First-principles data

rev-vdW-DF2 run on cyclo[CH2CH2CH2CH2CH2CH2] adsorbed on Ru(10-11) (remark: this method missed its lab check) finished: adsorption energy (negative if bound) = -0.73 eV, formation energy (against CH4(g) and H2(g)) = 3.08 eV
DFT (r2SCAN) run on monoclinic (P21/c) ZrO2 with Sn on 3.12% of the cation sites and uncompensated vacancies on 3.12% of the O sites, stress-free, one quasi-random Zr31SnO62 cell (remark: not checked against measurements) finished: energy relative to the polar Pca21 phase = -51.7 meV per formula unit
DFT (PBEsol) run on AlN(10-10) with all Al on-top sites singly occupied by NH2 and all N on-top sites by H, band of the C-H stretch of CH3 bonded to N (mixed with the antisymmetric C-H stretch of CH3 bonded to N; the 2nd highest in wavenumber of 3 such; one mode per cell) at the reacting site after the step N-H* + Hf(NMe2)4 → N-Hf(NMe2)3* + HNMe2, 0.9 nm² per periodic cell (remark: the product may have lower forms) finished: mean length of the stretching bonds = 1.113 Å
r²SCAN+rVV10//rev-vdW-DF2 run on dissociation of adsorbed cyclo[CH2CH2CH2CH2CH2] into cyclo[CH2CH2CH2CH2CH]* and H* on Ni(111) (remark: the same calculation in rev-vdW-DF2 missed its lab check) finished: activation barrier from the adsorbed reactant = 0.84 eV, energy of the transition state relative to the gas-phase reactant = 0.20 eV
rev-vdW-DF2//r²SCAN+rVV10 run on amorphous SiO2 with 4.1 OH/nm², reaction [C2H3O2]* + Hf(NMe2)4 → NMe2* + [C2H3O2]Hf(NMe2)3 (Hf(NMe2)4 = tetrakis(dimethylamido)hafnium) at a full inhibitor layer of acetic acid (bound by AcOH + OH* → C2H3O2* + H2O; 3.4 per nm²), in-plane cell area 1.45 nm² (remark: not checked against measurements; from a constrained structure, not a true saddle; one patch of a glass that a learned potential made; the slab has a lower form) finished: transition-state energy (relative to the separated reactants) = -0.64 eV, activation barrier (from the adsorbed state) = 0.19 eV
B2GP-PLYP-D3(BJ)//ωB97X-D3(BJ) run on gas-phase dissociation AlH(vinyl) → AlH + C2H3 (remark: not checked against measurements) finished: bond dissociation energy at 0 K = 2.38 eV
optB88-vdW//rev-vdW-DF2 run on surface reaction WCl6_ads + Si_ads → WCl5_ads + SiCl_ads on Si-terminated tetragonal WSi2(112) (remark: this method puts whole depositions too far uphill) finished: reaction energy (each species adsorbed separately) = -0.95 eV
scalar-relativistic r²SCAN run on Se + In system (two neutral atoms in free space), lowest electronic state identified finished: highest occupied orbital energy (0.3 Å apart) = -2.15 eV, highest occupied orbital energy (0.35 Å apart) = -2.27 eV, highest occupied orbital energy (0.45 Å apart) = -1.87 eV, highest occupied orbital energy (0.5 Å apart) = -3.09 eV, highest occupied orbital energy (0.6 Å apart) = -2.25 eV, highest occupied orbital energy (0.7 Å apart) = -2.34 eV